LAK on r²SCAN+rVV10 geometries run on 2H-MoSe2 (P63/mmc) with Hf on 4.17% of the Mo sites (6.7×10²⁰ cm⁻³), bulk layered crystal, periodic array of neutral dopants, at the undoped r2SCAN+rVV10 lattice, no spin-orbit coupling (remark: not checked against measurements; its carriers are neither clearly free nor bound) finished: energy of the conduction valley at 0.25 of the way from K to H relative to the band edge (undoped host) = 0.172 eV, change on doping in the energy of the conduction valley at 0.25 of the way from K to H relative to the band edge = 0.010 eV, depth of the valence valley at K below the valence band edge (undoped host) = 0.315 eV, change on doping in the depth of the valence valley at K below the valence band edge = -0.082 eV
r²SCAN on r²SCAN+rVV10 geometries run on 2H-WSe2 (P63/mmc) with F on 2.08% of the Se sites (6.7×10²⁰ cm⁻³), bulk layered crystal, periodic array of neutral dopants, at the undoped r2SCAN+rVV10 lattice, site symmetry m, no spin-orbit coupling (remark: not checked against measurements; another form is close in energy, and other methods may prefer it) finished: energy of the conduction valley at 0.25 of the way from K to H relative to the band edge (undoped host) = 0.255 eV, change on doping in the energy of the conduction valley at 0.25 of the way from K to H relative to the band edge = -0.016 eV, depth of the valence valley at K below the valence band edge (undoped host) = 0.224 eV, change on doping in the depth of the valence valley at K below the valence band edge = 0.009 eV